{"formula": "PtAl7", "sg": "P-1", "xc": "PET-OMAD-S (machine-learned potential)", "formation energy from the elements [eV/atom]": -0.2}
{"formula": "InGa4AlP6", "sg": "P3m1, #156", "xc": "DFT (LDA)", "formation energy from the elements [eV/atom]": -0.4}